## RuPt5Al6 in C2/m
SG4 results
remark: doubtful: the cell and its end members may not have kept one structure
mixing enthalpy with respect to Pm-3m RuAl and Pm-3m PtAl: -43.85 meV/atom